| Formula | Symmetry | System | Method | Remark | Result |
|---|---|---|---|---|---|
| Pt4Cd4Si3Ge | Pm | - | PET-OMAD-S (machine-learned potential) | doubtful: it relaxed to a cell whose proportions differ from the given one's by over 8% | enthalpy of formation -0.4 eV atom⁻¹ |
| CuSbTe | P213 | Br_Te, 1 in every 8 substituted | r²SCAN+SOC | - | density of states N(E) averaged over approximately EF ± 0.4 eV 0.516 states/eV per atom |
| Ag2Cs3I | C2/c | - | HSE | - | cell volume per atom 60 Å3/atom |
| Ni3Sb | Pm-3n | neutral N_i, Ni-rich case, periodic cell with 32 atoms | WC | doubtful: it includes the strain energy of another functional's geometry | energy of formation 1.0 eV |
| K4I3Cl | Pm-3m | - | MS2 | doubtful: it includes the strain energy of another functional's geometry | enthalpy of formation -1.8 eV atom⁻¹ |
| V12Cr2FeRu | I4/mmm | - | WC | - | density of states N(E) averaged over approximately EF ± 0.4 eV 1.060 states/eV per atom; V6CrRu–V6CrFe mixing energy (P4/mmm endmembers as reference) 1.929 meV/atom |
| La3Ru2 | R-3c | neutral Ar interstitial, 30-atom cell | r²SCAN | doubtful: the cells may differ in a second way, such as a distortion that only some of them made, so their differences needn't come from the stated change | displacement d_max of the most displaced host atom 0.438 Å |
| LaCaBa | P4/nmm | (100) surface, 5.9 Å thick film | r²SCAN | doubtful | density of states N(E) averaged over approximately EF ± 0.2 eV 1.591 states/eV per atom |
| Zn2Ta | P63/mmc | In_Zn (6-fold site), 1 in every 24 substituted | r²SCAN | - | substitution energy E_sub 0.5 eV |
| CuRuO4 | P21/c | (001) surface, 10.3 Å thick film | r²SCAN | - | density of states N(E) averaged over approximately EF ± 0.2 eV 0.575 states/eV per atom |
| Co3RuGe3Si | R3 | neutral Si_Ru, 32-atom cell, chemical potentials of the pure elements | PET-OMat-S (machine-learned potential) | - | energy of formation 2.6 eV |
| rhombohedral perovskite AlBiO3 | - | As_Al, 1 in every 8 substituted | DD-r²SCANH | - | calculated widest band gap in the vicinity of the Fermi level 3.150 eV; calculated energy gap between occupied and unoccupied states 3.150 eV |
| BiY6Se5 | C2/m | (010) surface, 6.1 Å thick film | GGA-PBEsol | - | work function Φ 2.8 eV |
| PtSc6Se2 | P-62m | neutral Se_i, 27-atom supercell | HSE | - | density of states N(E) averaged over approximately EF ± 0.4 eV 0.545 states/eV per atom |
| Sn2Sc2Mg | P4/mbm | (100) surface, 11.1 Å thick film | r²SCAN+rVV10 | - | surface energy σ 1.3 J/m^2 |
| AuPtCaSr | F-43m | (110) surface, 10.2 Å thick film | r²SCAN | - | work function Φ 2.5 eV |